Simulation summary

Within r²SCAN+rVV10, the band of the scissor of CH2 bonded to C and Si (one mode per cell) at the reacting site after the step Si-H* + Si(nPr)(OMe)3 → Si-Si(nPr)(OMe)2* + MeOH on H–Si(100)(2×1) with one Si–H bond per dimer atom (lateral cell size 1.2 nm²) (remark: not checked against measurements; this method's intensities are noisy on Si and Ge, and weak ones by twofold or more; the product may have lower forms) is found to have an infrared intensity (per cell, field normal to the surface) of 3.0 km/mol.

The band of the O-H stretch of OH bonded to Si (2 modes per cell) at the reacting site before the step O-H* + SiPh(OMe)3 → O-SiPh(OMe)2* + MeOH on a-SiO<sub>2</sub> terminated by OH at an areal density of 4.1 nm⁻² (lateral cell size 1.5 nm²) was studied in GGA-PBEsol (remark: not checked against measurements; one small patch, and a learned potential made the glass), where its infrared intensity (per cell, field normal to the surface) equals 67 km/mol.